Q: What does HSE06 + Boltzmann transport with a constant relaxation time give for Li2RhAl (space group F-43m) (r2SCAN-relaxed structure) (remark: the same calculation in r2SCAN missed its lab check on Hall coefficients for a constant mean free path; the mean Hall coefficient's sign depends on the scattering that is assumed)?
A: The ordinary weak-field Hall coefficient at 295 K (negative if electron-like) is 0.100 ×10⁻¹⁰ m³/C.

Task: estimate the rev-vdW-DF2 result for the band of the bend of SiH bonded to Si (mixed with the bend of SiH bonded to three Si; one mode per cell) at the reacting site after the step SiH2CH3* → SiH* + CH4(g) (at two bonded surface atoms (Si-SiH2CH3 and Si-H)) on otherwise H-covered Si(110) (1.3 nm² cell) (remark: not checked against measurements; the product may have lower forms).
Answer: infrared intensity (per cell, field normal to the surface) 0.3 km/mol

Task: estimate the r2SCAN+rVV10 result for Na at an interstitial site (Na_i) in ordered InAs0.25P0.75 (space group P-43m) (chemically ordered alloy).
Answer: Bader charge of the Na atom (defect charge +1) 0.79 e

Task: estimate the HSE06 + one-dimensional multiphonon theory result for the vacancy–As complex (V_Ga–As_N) in wurtzite GaN (N↑ − N↓ equivalent to 1 μB at q = -2 and 0 μB at q = -3) (remark: such values missed their lab check badly, and real capture can be far faster).
Answer: direct multiphonon capture cross-section at 300 K (electron capture at charge -2) 2.3e-19 cm², direct multiphonon capture cross-section at 150 K (electron capture at charge -2) 2.6e-20 cm², direct multiphonon capture cross-section at 450 K (electron capture at charge -2) 6.2e-19 cm², direct multiphonon capture coefficient at 300 K (electron capture at charge -2) 6e-12 cm³/s and activation energy of the capture cross-section near 300 K (electron capture at charge -2) 0.07 eV

Q: What does transition-state theory on rev-vdW-DF2//r2SCAN+rVV10 give for the reaction O-H* + LaCp3 → O-La(C5H5)2* + CpH (LaCp3 = tris(cyclopentadienyl)lanthanum) on amorphous SiO2 with 4.1 OH/nm² (lateral cell area 1.45 nm², under 10 Pa of gas) (remark: this method missed its lab check on sticking probabilities; one patch of a glass that a learned potential made; the slab has a lower form)?
A: The log10 of the net rate per site in s⁻¹, ignoring competing reactions (150 °C) is 4.1, the log10 of the net rate per site in s⁻¹, ignoring competing reactions (250 °C) is 4.1, the log10 of the net rate per site in s⁻¹, ignoring competing reactions (350 °C) is 3.9 and the log10 of the net rate per site in s⁻¹, ignoring competing reactions (450 °C) is 3.5.

Task: estimate the r²SCAN result for wurtzite AlN doped with 33.3% Gd on the cation sites (film orientation (0001), 0% biaxial strain, single quasi-random Al32Gd16N48 supercell, mono-domain) (remark: not checked against measurements).
Answer: piezoelectric constant e33 1.75 C/m², piezoelectric constant e31 -0.75 C/m², piezoelectric constant e15 -0.44 C/m² and piezoelectric constant e31,f of a clamped film -1.61 C/m²

Task: estimate the optB88-vdW//r2SCAN+rVV10 result for a full inhibitor layer of benzotriazole (bound by benzotriazole → C6H5N3*) on pristine Mo(110) (supercell area 1.54 nm², surface density 2.0 molecules per nm²) (remark: r2SCAN+rVV10 missed its lab check on layers' densities and losses; sensitive to the site).
Answer: mean reaction energy per molecule -5.38 eV and reaction energy of putting back the most weakly held molecule -5.20 eV

Task: estimate the r2SCAN+rVV10 result for the reaction O-H* + HfCl4 → O-HfCl3* + HCl (first ligand exchange) on hydroxylated monoclinic ZrO2(-111), with 2.3 terminal OH, 2.3 bridging OH and 2.3 H2O per nm² (1.33 nm² surface cell).
Answer: highest occupied level of the slab (before the step, relative to vacuum) -6.65 eV, lowest unoccupied level of the slab (before the step, relative to vacuum) -2.17 eV and change in the cell's outward dipole (at the transition state, from the surface before the step) -0.61 e Å

Q: What does optB88-vdW//rev-vdW-DF2 give for CH3N(C)CH2 adsorbed on Co(0001) (remark: the same calculation in rev-vdW-DF2 missed its lab check)?
A: The formation energy (against CH4(g), NH3(g) and H2(g)) is 3.40 eV.

Q: What does r2SCAN with semicore states give for an O atom (bonded to 2 Ga and 1 Zn at 1.83 to 1.96 Å) in amorphous Ga-Zn oxide (Ga:Zn = 5:1) (defect-free, quenched sample 2) (remark: such values missed their lab check; a learned potential made the glass)?
A: The quadrupole coupling C_Q of ¹⁷O is 5.12 MHz.

Task: estimate the r2SCAN+rVV10 result for wurtzite GaN with Sc on 33.3% of the cation sites ((0001) film at -1% biaxial strain, one quasi-random Ga32Sc16N48 cell) (remark: not checked against measurements).
Answer: static permittivity perpendicular to c (at fixed strain) 10.46 and static permittivity along c (at fixed strain) 12.55

Q: What does PBE0-D3(BJ)//ωB97X-D3(BJ) give for the gas-phase dissociative electron attachment e⁻ + SnF4(OMe2) → SnF3(OMe2)⁻ (as loosely held pieces) + F (remark: not checked against measurements)?
A: The thermochemical threshold energy at 0 K is 0.87 eV.